[DFT (LDA)] tetragonal NbIr₈ in I4/mmm, tetragonal, (110)-oriented surface, 17.4 Å film (remark: doubtful: it includes the strain energy of another functional's geometry): surface energy σ = 3.60 J/m^2
[DFT-HSE06] rhombohedral Y₂NiZnO₆ in R3̄, rhombohedral, (112̄0)-oriented surface, 10.9 Å film: surface energy σ = 1.15 J/m^2
[DFT (LDA)] monoclinic Mo₂P₃As in Cm, monoclinic, (010)-oriented surface, 9.4 Å film (remark: doubtful: it includes the strain energy of another functional's geometry): surface energy σ = 2.58 J/m^2
[DFT-r2SCAN] triclinic HgTl₄S₂ in P1̄, triclinic, (100)-oriented surface, 7.8 Å film: surface energy σ = 0.21 J/m^2
[MACE-MPA-0 (machine-learned potential)] orthorhombic Ge₃O₄ in Pbam, orthorhombic, (010)-oriented surface, 16.7 Å film: surface energy σ = 0.28 J/m^2
[HISS] orthorhombic perovskite YInO₃, (001)-oriented surface, 8.2 Å film (remark: doubtful: it includes the strain energy of another functional's geometry): surface energy σ = 1.47 J/m^2
[DFT-HSE06] tetragonal LaMnFeSi₂ in I4̄m2, tetragonal, (100)-oriented surface, 7.9 Å film (remark: doubtful: it includes the strain energy of another functional's geometry): surface energy σ = 1.79 J/m^2
[r2SCAN+rVV10] hexagonal ScZn₂ in P6₃/mmc, hexagonal, (101̄0)-oriented surface, 4.5 Å film: surface energy σ = 1.54 J/m^2
[HISS+SOC] orthorhombic BiAlO₃ in Pcca, orthorhombic, (001)-oriented surface, 4.9 Å film (remark: doubtful: it includes the strain energy of another functional's geometry): surface energy σ = 1.11 J/m^2
[MEAM (force field)] VPt8 in I4/mmm, (110) surface, 17.6 Å film: surface energy σ = 2.39 J/m^2
[DFT-PBEsol] trigonal Nb₂W₄Mo₃ in P3̄m1, trigonal, (101̄0)-oriented surface, 7.8 Å film: surface energy σ = 3.46 J/m^2
[HSEsol] tetragonal Zr₂Co₂Sn in P4/mbm, tetragonal, (100)-oriented surface, 14.2 Å film (remark: doubtful: it includes the strain energy of another functional's geometry): surface energy σ = 2.06 J/m^2
[HISS] tetragonal NiCu₄ in I4/mmm, tetragonal, (101)-oriented surface, 5.0 Å film (remark: doubtful: it includes the strain energy of another functional's geometry): surface energy σ = 1.70 J/m^2
[DFT (LDA)] orthorhombic NiGe, (100)-oriented surface, 10.6 Å film (remark: doubtful: it includes the strain energy of another functional's geometry): surface energy σ = 2.22 J/m^2
[r2SCAN+SOC] tetragonal TiRh₂Si in I4/mmm, tetragonal, (100)-oriented surface, 5.9 Å film (remark: doubtful: it includes the strain energy of another functional's geometry): surface energy σ = 2.31 J/m^2
[r2SCAN+rVV10] rhombohedral La₂FeSnO₆ in R3̄, rhombohedral, (112̄0)-oriented surface, 8.7 Å film (remark: not the ground state; doubtful: it includes the strain energy of another functional's geometry): surface energy σ = 1.12 J/m^2